r2SCAN molecular dynamics run on rearranged form of amorphous Si3N4 with NH2 and NH, then modified (added HF: 5.2 per nm²), recoil ejection of NH3 from the surface, kick along the outward normal to the group NH3 as a whole, which has no covalent bonds to the surface and whose N lies 2.21 Å below the highest atom, 1.16 nm² cell at 0 K, one trajectory after a recoil of 0.5899 eV (remark: may be off, as the trajectory didn't conserve energy well; a learned potential made the glass) finished: greatest force pulling the NH3 back = 0.23 eV/Å, rise of the NH3 at the greatest force = 0.85 Å, angle of its flight from the normal (as the NH3 comes clear) = 24 degrees, kinetic energy of its lateral motion (as the NH3 comes clear) = 0.04 eV, kinetic energy of its rotation and vibration (as the NH3 comes clear) = 0.04 eV, kinetic energy of the slab (as the NH3 comes clear) = 0.02 eV